Calculated properties

With Boltzmann equation in r2SCAN, with Rh's mass set to 27, we obtain for BeRh2O4 [Pnma] (temperature: 300, mass of: Rh, mass: 27.0) an average lattice thermal conductivity at 300 K (BTE, r2SCAN) with the atomic mass of one element changed of 86.38 W m-1 K-1, a maximum directional κL at 300 K from the r2SCAN phonon Boltzmann transport equation with one element's mass modified of 91.49 W m-1 K-1, a lattice thermal conductivity along the least conductive direction at 300 K (BTE, r2SCAN, one element's atomic mass modified) of 80.76 W m-1 K-1, a r2SCAN-BTE phonon thermal conductivity anisotropy factor (highest/lowest direction) at 300 K after changing the atomic mass of one element of 1.13, a direction-averaged κL at 300 K without isotope scattering (r2SCAN phonon BTE, modified atomic mass for one element) of 87.02 W m-1 K-1 and a mean relative phonon linewidth at 300 K (BTE, r2SCAN, one element's mass changed) of 0.20 %.